Calculated properties

Sb2O5 in Pbam | r2SCAN | ΔHf: -1.4 eV atom⁻¹ [expt.: Sb2O5 (cubic): formation enthalpy = -234.4 kcal/mol, or -1.452 eV/atom (298 K)]
Ti2AuAl in P4/mmm, no. 123 | r2SCAN | ΔHf: -0.4 eV atom⁻¹